First-principles data

When adsorbed SiHSi on Rh(100) is calculated with r²SCAN+rVV10//rev-vdW-DF2 (remark: the same calculation in rev-vdW-DF2 missed its lab check; an adsorbate has partly split), the E_form using SiH4 gas and H2 gas as references is -5.07 eV.
When an O atom (bonded to 3 Zn; to 4 Zn without the defect; 2.69 Å from the defect) at an O vacancy (charge 0; the missing O was bonded to 4 Zn; nearest metals Zn at 1.6 Å, Zn at 1.7 Å, Zn at 1.9 Å, Zn at 2.4 Å and Zn at 3.1 Å) in gallium zinc oxide (amorphous, 1 Ga per 5 Zn) is calculated with LAK on r²SCAN geometries (remark: such values missed their lab check; a learned potential made the glass), the C_Q (e²qQ/h) of ¹⁷O is 3.07 MHz.
We ran rev-vdW-DF2 on the band of the bend of GeH bonded to Ge and two Si (2 modes per cell) at the reacting site before the step CH3* + H* → CH4(g) (at two bonded surface atoms (Ge-CH3 and Ge-H)) on (110)-oriented silicon with hydrogen surface termination outside the reaction site (1.3 nm² supercell) and found that its intensity-weighted centroid of the harmonic frequencies is 554 cm^-1.
We ran PBEsol on HSE06 geometries on Ag on Zn's site next to Na on Zn's site in wurtzite ZnO in P63mc (charge -1, spin 1/2, about Cs symmetry, nucleus: O with 3 Zn at 1.93 to 1.97 Å and 1 Ag at 2.12 Å, 2.12 Å from the atom with the most spin) (remark: sensitive to the k-mesh) and found that its a_iso(¹⁷O) is -6.82 MHz, its electron–nuclear dipolar coupling constant T for ¹⁷O (A∥ = A_iso + 2T) is -14.8 MHz, its ¹⁷O NQCC is -1.12 MHz and its Voronoi spin population of the atom is 0.091 electrons.